First-principles data

## fluorinated Y2O3(111) surface of the bixbyite phase at a F coverage of 3.1 nm⁻², reaction Y(HCOO)2* + F* → Y vacancy + YF(HCOO)2(g) at a top Y atom (originally bonded to 3 O and 3 F), 1.94 nm² supercell
ωB97M-V//r2SCAN+rVV10 results
remark: not checked against measurements; a state may be metastable
E_des of the etch product: 8.11 eV

## MgCl2 surface with (10-14) orientation, reaction Mg(tfac)2* → Mg vacancy + Mg(tfac)2(g) (tfac = trifluoroacetylacetonate) at a top Mg atom (originally bonded to 5 Cl), 1.56 nm² supercell
rev-vdW-DF2//r2SCAN+rVV10 results
remark: not checked against measurements
E_des of the etch product: 2.09 eV

## CuCl2 surface with (001) orientation, reaction Cu(dmpe)* + 2 Cl* → Cu vacancy + CuCl2(dmpe)(g) (dmpe = 1,2-bis(dimethylphosphino)ethane) at a top Cu atom (originally bonded to 4 Cl), 1.67 nm² supercell
HSE06-D3(BJ)//r2SCAN+rVV10 results
remark: not checked against measurements; a lower magnetic state may exist; a state may be metastable; its electronic state is in doubt
E_des of the etch product: 3.02 eV

## MnCl2 surface with (10-14) orientation, reaction MnH* + Cl* → Mn vacancy + MnHCl(g) at a top Mn atom (originally bonded to 5 Cl), 1.58 nm² supercell
ωB97M-V//r2SCAN+rVV10 results
remark: not checked against measurements
E_des of the etch product: 2.75 eV

## fluorinated In2O3(111) surface of the bixbyite phase at a F coverage of 3.4 nm⁻², reaction In(OH)* + 2 F* → In vacancy + InF2(OH)(g) at a top In atom (originally bonded to 3 O and 3 F), 1.78 nm² supercell
rev-vdW-DF2//r2SCAN+rVV10 results
remark: not checked against measurements
E_des of the etch product: 5.64 eV

## fluorinated alpha-Al2O3(0001), 10.2 F/nm², reaction Al(OCH3)* + 2 F* → Al vacancy + AlF2(OCH3)(g) at a top Al atom (originally bonded to 3 F and 3 O), restructured surface, 1.37 nm² supercell
rev-vdW-DF2//r2SCAN+rVV10 results
remark: not checked against measurements; the surface has many rebuilt forms, and lower ones may exist
E_des of the etch product: 5.03 eV

## F-terminated m-ZrO2(-111) (18.0 F nm⁻²), reaction Zr(C2H5)4* → Zr vacancy + Zr(C2H5)4(g) at a top Zr atom (originally bonded to 6 F; already out on the surface, 6.4 Å from its lattice site), restructured surface, 1.33 nm² supercell
RPBE//r2SCAN+rVV10 results
remark: not checked against measurements; includes a rearrangement of the surface; the surface has many rebuilt forms, and lower ones may exist; the surface is metastable, as it has a lower form
E_des of the etch product: -0.19 eV

## CuCl(110), reaction Cu(py)* + Cl* → Cu vacancy + CuCl(py)(g) (py = pyridine) at a top Cu atom (originally bonded to 3 Cl), 1.60 nm² cell
ωB97M-V//r2SCAN+rVV10 results
remark: not checked against measurements; the whole slab distorted, so it may not be the real surface
E_des of the etch product: 2.03 eV

## β-ZrF4(100) with one extra ZrF4 unit, reaction ZrI2* + 2 F* → ZrF2I2(g) at the added Zr atom (originally bonded to 6 F), 1.54 nm² supercell
RPBE//r2SCAN+rVV10 results
remark: not checked against measurements
E_des of the etch product: -0.48 eV

## SrF2 surface with (111) orientation, reaction Sr(C2H5)2* → Sr vacancy + Sr(C2H5)2(g) at a top Sr atom (originally bonded to 7 F), 1.29 nm² supercell
rev-vdW-DF2//r2SCAN+rVV10 results
remark: not checked against measurements
E_des of the etch product: 5.35 eV

## (-111) crystal plane of beta-phase ZrF4, as a surface, reaction Zr(HCOO)4* → Zr vacancy + Zr(HCOO)4(g) at a top Zr atom (originally bonded to 6 F), 1.80 nm² supercell
ωB97M-V//r2SCAN+rVV10 results
remark: not checked against measurements; a state may be metastable
E_des of the etch product: 3.32 eV

## GaF3(01-12) with a single GaF3 unit added, reaction Ga(HCOO)* + 2 F* → GaF2(HCOO)(g) at the added Ga atom (originally bonded to 6 F), 2.01 nm² supercell
rev-vdW-DF2//r2SCAN+rVV10 results
remark: not checked against measurements; a state may be metastable
E_des of the etch product: 2.36 eV

## BaF2(111), reaction Ba(CO)2* + 2 F* → Ba vacancy + BaF2(CO)2(g) at a top Ba atom (originally bonded to 7 F), 1.48 nm² cell
HSE06-D3(BJ)//r2SCAN+rVV10 results
remark: not checked against measurements; a state may be metastable
E_des of the etch product: 5.77 eV

## MgF2 surface with (110) orientation, reaction Mg(SCH3)2* → Mg vacancy + Mg(SCH3)2(g) at a top Mg atom (originally bonded to 5 F), 1.58 nm² supercell
ωB97M-V//r2SCAN+rVV10 results
remark: not checked against measurements; a state may be metastable
E_des of the etch product: 4.65 eV

## 6-coordinate surface site on α-AlF3(01-12), reaction AlH3* → Al vacancy + AlH3(g) at a top Al atom (originally bonded to 6 F), 1.92 nm² supercell
HSE06-D3(BJ)//r2SCAN+rVV10 results
remark: not checked against measurements
E_des of the etch product: 4.23 eV

## HfF4 surface with (-111) orientation, reaction Hf(hfac)* + 3 F* → Hf vacancy + HfF3(hfac)(g) at a top Hf atom (originally bonded to 6 F), 1.78 nm² supercell
r2SCAN+rVV10 results
remark: not checked against measurements
E_des of the etch product: 3.45 eV

## bare CaO(100), reaction Ca(OCH3)2* + 2 H* (on O) → Ca vacancy holding 2 H + Ca(OCH3)2(g) at a top Ca atom (originally bonded to 5 O), 1.37 nm² cell
HSE06-D3(BJ)//r2SCAN+rVV10 results
remark: not checked against measurements
E_des of the etch product: 4.63 eV